Computed values

| Compound | System | Theory | Mean Born effective charge of Ga (perpendicular to c) [e] | Mean Born effective charge of Ga (along c) [e] | Mean Born effective charge of Be (perpendicular to c) [e] | Mean Born effective charge of Be (along c) [e] | Mean Born effective charge of Hf (perpendicular to c) [e] | Mean Born effective charge of Hf (along c) [e] |
|---|---|---|---|---|---|---|---|---|
| beryllium- and hafnium-codoped wurtzite GaN, with 4.17% and 4.17% of cation sites occupied, respectively | stress-free, Ga44Be2Hf2N48 SQS supercell, one configuration | r2SCAN+rVV10 | 2.64 | 2.78 | 1.88 | 1.95 | 3.39 | 3.86 |